First-principles data

With rSCAN, we obtain for ordered PtGe0.5Si0.5 (100) (Pmn21) (9.1 Å thin film) (remark: doubtful: it includes the strain energy of another functional's geometry) a γ_surf of 1.39 J/m^2.

Calculations on the (11-20) surface plane of CaCN2 (calcium carbodiimide) (R-3m) (7.4 Å thin film) with MACE-MPA-0 (machine-learned potential) yield a γ_surf of 0.72 J/m^2.

Calculations on Ga2AlAs3 (11-20) (P3m1) (6.0 Å thin film) with PBEsol yield a γ_surf of 0.77 J/m^2.

With PBE, we obtain for Hf2ZrC3 (001) (Immm) (9.8 Å thin film) (remark: doubtful: it includes the strain energy of another functional's geometry) a γ_surf of 3.73 J/m^2.

Calculations on the (11-20) surface of VSiC2 (R3m) (7.7 Å film) with PBEsol yield a γ_surf of 2.31 J/m^2.

With PBEsol, we obtain for the (11-20) surface of Zn5S3Se2 (R3m) (7.7 Å film) a γ_surf of 0.42 J/m^2.

With MACE-MPA-0 (machine-learned potential), we obtain for ordered Sn0.5Ge0.5O2 (100) (Cmmm) (9.8 Å thin film) a γ_surf of 1.03 J/m^2.

With PET-MAD-S 1.6 (machine-learned potential), we obtain for the (100) surface of VIr3 (I4/mmm) (7.6 Å film) a γ_surf of 3.27 J/m^2.